transition-state theory on ωB97M-V//r2SCAN+rVV10 predicts that bis(ethylcyclopentadienyl)ruthenium adsorbed on a full inhibitor layer of 1,2,4-triazole (bound by triazole + OH* → C2H2N3* + H2O; 3.4 per nm²), less one molecule per cell, on amorphous SiO2 with 4.1 OH per nm² (1.45 nm² cell) (remark: not checked against measurements; one patch of a glass that a learned potential made; the slab has a lower form; with estimated vibrations) has a k<sub>B</sub> T² d ln k<sub>des</sub>/dT for molecular desorption at 250 °C of 0.86 eV, a 150 °C rate constant for desorption as the intact molecule, as log10(k/s⁻¹) of 7.9, a 250 °C rate constant for desorption as the intact molecule, as log10(k/s⁻¹) of 9.9 and a 350 °C rate constant for desorption as the intact molecule, as log10(k/s⁻¹) of 11.2.
r²SCAN gives interstitial In in InGaZnO4 in P2/m (Ga and Zn ordered in rows, charge +3, on the In site with 6 O at 2.17 to 2.23 Å) an average Bader charge of 2 Zn atoms 1.2 Å from the defect center of 1.23 e, an average Bader charge of 2 O atoms 2.1 Å from the defect center of -1.27 e, an average Bader charge of 2 O atoms 2.3 Å from the defect center of -1.26 e, an average Bader charge of 2 O atoms 2.4 Å from the defect center of -1.27 e, an average Bader charge of 2 O atoms 3.2 Å from the defect center of -1.32 e and an average Bader charge of 2 In atoms 3.7 Å from the defect center of 1.89 e.
r2SCAN on HSE06 geometries predicts that Pt on Si's site next to interstitial O in diamond cubic Si in Fd-3m (charge -1, spin 1/2, about Cs symmetry, nucleus: Pt with 4 Si at 2.29 to 2.34 Å, part of the defect and with the most spin) (remark: sensitive to the k-mesh) has a Voronoi atomic spin population ρ of 0.196 electrons.
HSE predicts that Co on Si's site in 4H-SiC in P63mc (4H polytype, charge -1, spin 2, on the hexagonal site of Si, about Cs symmetry, nucleus: Co with 4 C at 1.98 to 2.00 Å, part of the defect and with the most spin) (remark: transition-metal guests' couplings missed their lab check; the ground state is unsure; the orbital term is left out, and may be large) has a smallest-magnitude principal value of the ⁵⁹Co hyperfine tensor of -9.01 MHz, a cobalt-59 hyperfine coupling tensor eigenvalue with the second-largest absolute value of -131 MHz, a cobalt-59 hyperfine interaction tensor eigenvalue of greatest magnitude of -132 MHz and a ⁵⁹Co isotropic HFC constant (core-electron contribution) of -166 MHz.
transition-state theory on r2SCAN+rVV10 gives the reaction Mo(CO)6 → Mo(CO)5* + CO at a full inhibitor layer of (dimethylamino)dimethyl(octyl)silane (bound by SiMe2(nOct)(NMe2) + H* → SiC10H23* + C2H7N; 2.7 per nm²), less one molecule per cell, on amorphous Al2O3 with 7.2 OH per nm² (1.11 nm² cell, gas at 10 Pa) (remark: not checked against measurements; one patch of a glass that a learned potential made; the separated products may be too high; the slab has a lower form; with estimated vibrations) an Arrhenius activation energy for product desorption into the gas phase at 250 °C of 0.33 eV, a log10 of the prefactor of desorption of the gaseous product in s⁻¹ at 250 °C of 15.7 and a log10 of the first-order rate constant for desorption of the gaseous product in s⁻¹ at 250 °C of 12.5.
RPBE//rev-vdW-DF2 gives Mo(C<sub>2</sub>H<sub>4</sub>)F<sub>5</sub>(a) → MoF<sub>5</sub>(a) + C<sub>2</sub>H<sub>4</sub>(a) on the molybdenum (110) surface (remark: this method puts whole depositions too far uphill) a surface reaction energy ΔE, each adsorbate in its own cell of -1.52 eV.
r2SCAN+rVV10 predicts that a W atom (bonded to 6 C) of intact adsorbed W(CO)6 on hydroxylated m-HfO<sub>2</sub>(-111) with terminal and bridging OH coverages of 2.3 and 2.3 nm⁻² (θ = 0.76 nm⁻²) (remark: a bond of the surface opens) has a min. W-C bond distance of 1.99 Å, a largest bond length d(W–C) of 2.21 Å and a height above the topmost non-hydrogen atom of the adsorbate-free surface of 2.1 Å.
harmonic transition-state theory on r2SCAN+rVV10//rev-vdW-DF2 predicts that the reaction Ru(cyclo[C(CH(CH2)(CH3))CHCHC(CH3)CHCH])* → Ru* + cyclo[C(CH(CH2)(CH3))CHCHC(CH3)CHCH]* on Ru(10-15) (remark: the same calculation in rev-vdW-DF2 missed its lab check on barriers; the barrier may be far too high, as the path may not begin at the reactant's lowest pose) has a log10 of the forward rate constant in s⁻¹ at 200 °C of 3.5, a log10 of the forward rate constant in s⁻¹ at 300 °C of 5.2, a log10 of the forward rate constant in s⁻¹ at 400 °C of 6.5 and a log10 of the reverse rate constant in s⁻¹ at 300 °C, per site at unit coverages of 6.7.
rev-vdW-DF2//r2SCAN+rVV10 gives the reaction NH2* + Hhfac → hfac* + NH3 (Hhfac = hexafluoroacetylacetone (enol)) on amorphous Si<sub>3</sub>N<sub>4</sub> with 4.3×10¹⁴ cm⁻² NH<sub>2</sub> and 4.3×10¹⁴ cm⁻² NH (surface cell area 1.16 nm²) (remark: r2SCAN+rVV10 missed its lab check on barriers; a lower path may exist; its edge-sharing tetrahedra may be unusually reactive; one patch of a glass that a learned potential made; the slab has a lower form) an E<sub>TS</sub> − E<sub>IS</sub>, with the adsorbed state as initial state (IS) of 0.73 eV and a transition-state energy relative to the separated reactants of 0.01 eV.
transition-state theory on rev-vdW-DF2//r2SCAN+rVV10 predicts that the reaction [C5H14NSi]* + Hf(NMe2)4 → NMe2* + [C5H14NSi]Hf(NMe2)3* (Hf(NMe2)4 = tetrakis(dimethylamido)hafnium) at a full inhibitor layer of (dimethylamino)trimethylsilane (bound by SiMe3(NMe2) → SiC5H14N* + ½ H2; 2.0 per nm²), less one molecule per cell, on clean cobalt (0001) surface (in-plane cell area 1.47 nm², pressure of the gas 10 Pa) (remark: not checked against measurements; a structure isn't fully relaxed; from a constrained structure, not a true saddle; the final products' energy is unknown; with estimated vibrations) has a lg(r<sub>net</sub> / s⁻¹) per site, competing pathways excluded, T = 150 °C of -19.2, a lg(r<sub>net</sub> / s⁻¹) per site, competing pathways excluded, T = 250 °C of -16.6 and a lg(r<sub>net</sub> / s⁻¹) per site, competing pathways excluded, T = 350 °C of -14.8.